Calculated properties

pair of neutral Lu and Ir atoms in vacuum, lowest electronic state found; scalar-relativistic r²SCAN; ε_HOMO(R = 1 Å) -2.98 eV; ε_HOMO(R = 1.1 Å) -3.01 eV; ε_HOMO(R = 1.2 Å) -3.08 eV; ε_HOMO(R = 1.3 Å) -3.20 eV; ε_HOMO(R = 1.4 Å) -3.36 eV; ε_HOMO(R = 1.5 Å) -3.56 eV
Mg interstitial in hydrogenated amorphous silicon (a-Si:H, 10 at.% H), charge +1, mean over cells' lowest sites; r2SCAN (remark: a learned potential made the glass; charge or spin leaves the guest in some cells); net spin moment 1 Bohr magnetons
tetragonal P4mm PbTiO₃(001) ferroelectric capacitor with Ag(001) electrodes under short-circuit boundary conditions, 17 cation planes thick, ending in TiO2, fcc Ag strained to fit the film, abrupt single-domain model, planes counted from the interface that the polarization points away from; r²SCAN+rVV10 (remark: not checked against measurements; the electrode is strained by up to 5.0%); cation–anion polar displacement along the film normal in cation plane 7 0.23 Å; cation–anion polar displacement along the film normal in cation plane 8 0.28 Å; cation–anion polar displacement along the film normal in cation plane 9 0.23 Å; cation–anion polar displacement along the film normal in cation plane 10 0.28 Å; cation–anion polar displacement along the film normal in cation plane 11 0.22 Å; cation–anion polar displacement along the film normal in cation plane 12 0.27 Å
Si(100) (2×1) reconstructed surface with every dimer atom capped by one H, reaction AcOH → OAc* + H* (by O-H scission, opening one of the surface's Si-Si bonds; AcOH = acetic acid), 1.18 nm² cell; r²SCAN+rVV10 (remark: not checked against measurements); ΔE_rxn (separated reactants → adsorbed products) -0.78 eV
InGaZnO₄ (amorphous, quench rate = 3 K/ps), Ga atom (neighbours O at 1.82, 1.87 and 1.90 Å; nearest metal Zn at 3.06 Å; 1.62 Å from the defect) with the most spin in its sphere at an O vacancy (charge +1; the missing O was bonded to 1 In, 1 Ga and 2 Zn; nearest metals Ga at 1.6 Å, In at 2.1 Å, Zn at 2.5 Å, Zn at 2.5 Å and Zn at 3.7 Å); r2SCAN (remark: not checked against measurements; a learned potential made the glass; this method's Ga and In couplings were 30 to 70% too small in two measured radicals; the isotropic part lacks core polarization; this form is never the stable one in HSE06); a_iso for ⁶⁹Ga 2270 MHz; ⁶⁹Ga principal HFCC (smallest in magnitude) 2197 MHz; intermediate-magnitude principal value of the ⁶⁹Ga hyperfine tensor 2201 MHz; largest-magnitude principal value of the ⁶⁹Ga hyperfine tensor 2412 MHz
antipolar orthorhombic (Pbca) ZrO2, clamped to the polar phase's (001) plane at +3% biaxial strain, in its own lowest orientation; HSE06 on r²SCAN+rVV10 geometries (remark: not checked against measurements); ΔE_HOMO relative to the polar Pca2_1 film, aligned at the anions -0.11 eV; ΔE_CBM vs polar Pca21 film (anion alignment) -0.42 eV
Al₂Cl₆ on α-cristobalite SiO₂(101) with 4.9 single silanols per nm², coverage 0.61 per nm², intact; r²SCAN+rVV10 (remark: partly dissociated, with a bond stretched by over 18%; at best metastable, as a reacted form is lower in r2SCAN+rVV10); closest bonding distance of adsorbate Al to surface O 1.86 Å; min. d(H···Cl), H-bond with surface O-H as the donor 2.20 Å; maximum adsorption-induced Al–Cl bond length change 1.584 Å
reaction Al(CH3CH(CH2)CH3)2(CH3CH(CH3)O)* → Al(CH3CH(CH2)CH3)(CH3CH(CH3)O)* + CH3CH(CH2)CH3* on Al-terminated γ-TiAl(110); optB88-vdW//rev-vdW-DF2 (remark: this method puts whole depositions too far uphill); reaction energy at infinite separation of the adsorbed species -0.13 eV
F-atom loss on electron ionization of gaseous VO₂F (products: VO₂⁺ + F + 2 e⁻); PBE0-D3(BJ)//ωB97X-D3(BJ) (remark: not checked against measurements); thermochemical threshold E_th(0 K) 14.26 eV
O_N in the TiN(111)–m-HfO₂(001)–TiN(111) capacitor stack, 3.5 Å inside the electrode from interface 1, at a site bonded to 6 Ti, 6.3×10¹³ per cm²; PBEsol (remark: one site in one model; not checked against measurements); E_form (E_F = electrode Fermi level, μ referenced to molecular O₂ and N₂) -1.57 eV
N at the Σ3 (111)[1-10] symmetric tilt grain boundary (coherent twin) in fcc Cu, interstitial, 3.01 solute atoms per nm²; LAK + Landauer transport (remark: the same calculation in r2SCAN missed its lab check on pure metals' clean boundaries; may not be converged); Δγ_GB (specific resistance change from the clean GB) 0.518 fΩ m²; specific resistance 0.544 fΩ m²; ⟨R⟩, average electron reflection probability 37.7 %; area-normalised Landauer conductance, G/A 0.6940 ×10¹⁵ S/m²
rutile TiO2, (110) film clamped to the lattice of IrO2, space group Cmm2, the ideal rutile cell's axes a ≤ b; PBEsol on r²SCAN+rVV10 geometries (remark: not checked against measurements); ⟨Z*_aa⟩ of Ti 6.29 e; ⟨Z*_bb⟩ of Ti 6.29 e; average Born effective charge of Ti along the c axis 6.25 e; ⟨Z*_aa⟩ of O -3.14 e; ⟨Z*_bb⟩ of O -3.14 e; average Born effective charge of O along the c axis -3.12 e